DFT results

BeCdSe2 in Cm | DFT-PBEsol | mean long-wavelength refractive index: 2.648
CdK2O2 in I4/mmm | DFT-PBEsol | mean long-wavelength refractive index: 1.811